Crystal & Space group & Theory & Result & experimental value \\
\hline
monoclinic lutetium borate & Cm, No. 8 & DFT-PBE & crystallographic density D_x 7.30 g/cm^3; energy above the convex hull of competing phases 82 meV per atom; cohesive energy E_c 6.93 eV per atom & LuBO3 (phase not stated): density = 6.9 g/cm³ \\
Ba2ZnGa2Si & P-6m2 & DFT (r2SCAN) & crystallographic density D_x 5.06 g/cm^3; energy above the convex hull of competing phases 0 meV per atom; cohesive energy E_c 3.17 eV per atom; N(E_F) 0.26 per eV per atom & - \\